Simulation summary

We ran HSE06 on boron nitride (BN) (R3m) and found that its ΔE$_f$ is -1.3 eV per atom. In experiments on BN (hexagonal (h-BN), P63/mmc), the formation enthalpy is -250.91 kJ/mol (298 K). We ran r2SCAN on Ca$_3$MgTe$_2$Se$_2$ (Pmm2) and found that its ΔE$_f$ is -1.9 eV per atom. When TaCo$_8$ (P$\bar{3}$1m) is calculated with r2SCAN, the ΔE$_f$ is 0.0 eV per atom. When LiMg4Be6AlH24 (Cm) is calculated with r2SCAN, the ΔE$_f$ is -0.1 eV per atom. We ran r2SCAN on Nd2MoTe4O14 (P-1) and found that its ΔE$_f$ is -2.0 eV per atom. When h-BN-type magnesium oxide is calculated with r2SCAN, the ΔE$_f$ is -2.9 eV per atom. In experiments on MgO (rock salt, Fm-3m), the formation enthalpy is -143.9 kcal/mol. When Be$_3$WN$_4$ (Pnma) is calculated with r2SCAN, the ΔE$_f$ is -1.0 eV per atom. We ran r2SCAN+rVV10 on PbHf$_2$O$_6$ (P4$_2$/mnm) and found that its ΔE$_f$ is -2.9 eV per atom. When Mg$_2$Pt$_5$Ge (Pbam) is calculated with r2SCAN, the ΔE$_f$ is -0.7 eV per atom. We ran r2SCAN on Ca$_5$V$_4$O$_{15}$ (P321) and found that its ΔE$_f$ is -2.9 eV per atom. When Li$_2$CuGeS$_4$ (I$\bar{4}$2m) is calculated with r2SCAN, the ΔE$_f$ is -0.8 eV per atom. We ran r2SCANh on ZnHf(BO3)2 (R-3) and found that its ΔE$_f$ is -2.8 eV per atom.